DFT results

| Compound | Space group | Theory | Bulk modulus [GPa] |
|---|---|---|---|
| Ba3MgTe2S3 | P21 | r2SCAN+rVV10 | 18 |
| monoclinic Sr₂OsMoO₆ | P2₁/c | r2SCAN+U | 176 |
| rhombohedral BaSr₃CdZn₃Sn₁₉ | R3m | r2SCAN+rVV10 | 45 |
| tetragonal K₃Tc₄O₁₂ | P4/mmm | r2SCAN+rVV10 | 219 |
| rhombohedral AgScTe₂ | R3̄m | r2SCAN+rVV10 | 59 |
| trigonal Hf₄TiO₅ | P31m | r2SCAN+U | 209 |
| cubic Li₈Ag₄BiSb₃ | P4̄3m | r2SCAN+rVV10 | 51 |
| AgCuHgZnBr6 | C2 | r2SCAN+rVV10 | 26 |
| tetragonal ScTi₄N₅ | I4/mmm | r²SCAN | 274 |
| tetragonal Sc₃FeCo₈Al₄ | I4/mmm | GGA-PBEsol | 171 |
| triclinic Mg₅Ga₆O₁₄ | P1̄ | r²SCAN | 179 |
| KLiC12 | P6/mmm | r²SCAN | 133 |